Computed values

[DFT (r2SCAN)] Ca₂ScSbO₆ (Fm3̄m): volume = 12.7 Å³/atom
[HISS] TiSbSe4, neutral Se vacancy (next to 2 Sb and 1 Ti) in a sheet, 36-atom cell: density of states within about 0.4 eV of the Fermi level = 0.181 states/eV per atom